crystal, case, theory, remark, log10 of the forward rate constant in s⁻¹ (200 °C), log10 of the forward rate constant in s⁻¹ (300 °C), log10 of the forward rate constant in s⁻¹ (400 °C)
the reaction Rh(Me-amd)(CO)2* → Rh(Me-amd)(CO)* + CO* on Rh(111) precovered with 7.6 CO per nm², "1.57 nm² cell, Me-amd: N,N'-dimethylacetamidinate", harmonic transition-state theory on optB88-vdW//rev-vdW-DF2, "the same calculation in rev-vdW-DF2 missed its lab check on clean surfaces' barriers; may be too fast, as any rise to the separated fragments isn't counted", 13.0, 13.1, 13.1